SiO2(101) (α-cristobalite, single SiOH: 4.9 nm⁻²), surface O atom (bonded to Si, and to Hf of the adsorbate; 0.3 Å below the adsorbate-free surface's top heavy atom) beside the adsorbed product of the step O-Hf(NEtMe)3* + Me2NNH2 → O-Hf(NEtMe)2(NHNMe2)* + HNEtMe (earlier: Hf(NEtMe)4 binds at O-H and loses NEtMe as HNEtMe), surface coverage 0.61 nm⁻² by PBEsol ΔSCF on r²SCAN+rVV10 geometries (remark: its lab check passed, but had no case like this; the product may have lower forms) -> EB(O 1s) (adsorbate-free surface E_vac = 0, calibrated to one experimental line) 536.20 eV, O 1s chemical shift referenced to the substrate's own O 1s line -1.74 eV